Computed values

1. Ge3Si [Pmmn], neutral Si monovacancy, 32-atom cell, Si-rich: r²SCAN+rVV10 (remark: doubtful: it includes the strain energy of another functional's geometry) defect formation enthalpy ΔHf 3.12 eV
2. NaCl-type neodymium nitride (110) surface, 3.5 Å film: PBEsol+SOC electronic density of states near the Fermi level (within about 0.2 eV) 2.162 states/eV per atom, largest on-site spin moment 2.786 μ_B, magnitude of the largest atomic orbital magnetic moment 1.968 μ_B
3. CaBSi [P-6m2], (11-20) surface, 10.6 Å film: r²SCAN nearest-neighbor distance averaged over all atoms 2.311 Å, film thickness measured between the outermost atomic centers 9.691 Å, closest atom–atom distance 1.964 Å
4. Mg2Cu3Zn [P6_3/mmc], Al-for-Zn substitution, 1 in 6: r²SCAN electronic density of states near the Fermi level (within about 0.4 eV) 0.316 states/eV per atom
5. Zr3CrAl2C2 [P3m1], Mn-for-Cr substitution, 1 in 4: PET-OMat-S (machine-learned potential) ΔE_sub -0.07 eV
6. La5GaAl2 [I4/mcm]: r²SCAN electronic density of states near the Fermi level (within about 0.4 eV) 0.969 states/eV per atom
7. BaPtAs2O8 [P-3], Sb-for-As substitution, 1 in 6: PBEsol calculated largest Eg near the Fermi energy 2.091 eV, calculated ε(lowest unoccupied) − ε(highest occupied) 2.091 eV
8. NaInGe [F-43m], neutral In monovacancy, 24-atom cell, from the pure elements: MACE-MPA-0 (machine-learned potential) defect formation enthalpy ΔHf 1.40 eV
9. Cs2Mn3Te4 [Ibam]: PBEsol (remark: not the ground state; doubtful: it relaxed to a cell whose proportions differ from the given one's by over 8%) largest on-site spin moment 4.386 μ_B
10. Y4Po3Te [Pm-3m]: rev-vdW-DF2 (remark: doubtful: the cell and its end members may not have kept one structure) YPo–YTe mixing energy (Fm-3m endmembers as reference) 7.360 meV per atom
11. Ti4CP2N [P-3m1], S substituting for P, 1 in 8: HSE06 electronic density of states near the Fermi level (within about 0.4 eV) 0.286 states/eV per atom
12. TiVMo2N4 [P-6m2]: r²SCAN volume 9.5 Å³/atom
13. La6Sn2Te3S [P-1], neutral H interstitial, 36-atom cell: LDA electronic density of states near the Fermi level (within about 0.4 eV) 0.378 states/eV per atom
14. AuCu2 (001) surface [I4_1/amd], 11.5 Å film: HISS (remark: doubtful: the k-mesh, or the interpolation on it, may be too coarse) workfunction 4.79 eV
15. Ca6Ir6AlGa2 [Immm]: PET-OMat-S (machine-learned potential) formation energy per atom -0.60 eV/atom
16. Ba2Au3 [R-3m]: PET-OMAD-S (machine-learned potential) bulk modulus B0 34 GPa
17. Y4Al2O9 [P21/c], neutral Y vacancy (site 4 of 4), 60-atom cell: r²SCAN+D3(BJ) total magnetization of the cell 3 μ_B, largest on-site spin moment 0.794 μ_B
18. W3MoC4 [P-6m2], (11-20) surface, 4.3 Å film: PET-OMAD-S (machine-learned potential) surface energy per unit area 3.92 J/m2
19. ZrTaC2 (100) surface [P4/nmm], 9.6 Å film: PBEsol workfunction 3.64 eV
20. LiTbCu2P2 [C2/m]: PBEsol electronic density of states near the Fermi level (within about 0.4 eV) 1.061 states/eV per atom, spin polarization P close to the Fermi level -90.02 %, largest on-site spin moment 5.843 μ_B
21. lutetium scandate (100) surface [Pnma], 8.4 Å film: TM electron affinity 2.88 eV
22. Ni2InSn3 [Pn-3m]: PBEsol (remark: doubtful) NiSn2–NiIn2 mixing energy (Fm-3m endmembers as reference) -26.54 meV per atom
23. NbSi [P2_13], Ta-for-Nb substitution, 1 in 16: vdW-DF3-opt2 electronic density of states near the Fermi level (within about 0.4 eV) 0.510 states/eV per atom
24. HfGeO4 [C2/c], Pb substituting for Hf, 1 in 4: SevenNet-0 (machine-learned potential) ΔE_sub 9.16 eV